With r2SCAN+rVV10, we obtain for the (111) surface of m-phase (P21/c) Hf<sub>0.5</sub>Zr<sub>0.5</sub>O<sub>2</sub> (with water at a chemical potential of -1.0 eV from a free molecule's energy at 0 K, lowest termination found) (remark: not checked against measurements) a water coverage of 6.1 H2O per nm².

Calculations on the (001)-oriented surface of orthorhombic Pca21 ZrO<sub>2</sub> (polar axis c, with water at a chemical potential of -1.5 eV from a free molecule's energy at 0 K, lowest termination found, mean of both sides, with H⁺ taken off on the polarization's positive face and H⁺ added on its negative one) with r2SCAN+rVV10 (remark: not checked against measurements) yield a water coverage of 7.5 H2O per nm².

Calculations on the (-111) surface of m-phase (P21/c) HfO<sub>2</sub> (with water at a chemical potential of -1.0 eV from a free molecule's energy at 0 K, lowest termination found) with r2SCAN+rVV10 (remark: not checked against measurements) yield a water coverage of 6.9 H2O per nm².

Calculations on the (100) surface of cubic (fluorite, Fm-3m) CeO2 (with water at a chemical potential of -1.0 eV from a free molecule's energy at 0 K, lowest termination found) with r2SCAN+rVV10 (remark: not checked against measurements) yield a water coverage of 6.8 H2O per nm².